Formula, Space group, Case, Functional, Result
GeLi2Pt3, P4_332, -, r2SCAN, root-mean-square Fermi velocity 5.08 10⁵ m/s; plasma frequency along a 3.72 eV; plasma frequency along b 3.72 eV; plasma frequency along c 3.72 eV
AgInTe4Zn2, I-4, temperature: 300, r2SCAN, lattice thermal conductivity in its best direction at 300 K by the Boltzmann equation in r2SCAN 3.84 W/(m K); mean lattice thermal conductivity with one isotope of each element at 300 K by the Boltzmann equation in r2SCAN 3.85 W/(m K); share of the heat-carrying phonons' scattering that is by four-phonon collisions at 300 K by the Boltzmann equation in r2SCAN 21.1 %; free path beyond which half of the heat is carried at 300 K by the Boltzmann equation in r2SCAN 144.8 nm; lattice thermal conductivity along a at 300 K by the Boltzmann equation in r2SCAN 3.84 W/(m K); lattice thermal conductivity along b at 300 K by the Boltzmann equation in r2SCAN 3.84 W/(m K)
As4SSc5, Immm, -, linear response in r2SCAN, electron-phonon coupling λ 0.16
Ag2BInS4, I-4, -, r2SCAN, lattice thermal conductivity in its best direction at 300 K by the Boltzmann equation in r2SCAN 0.71 W/(m K)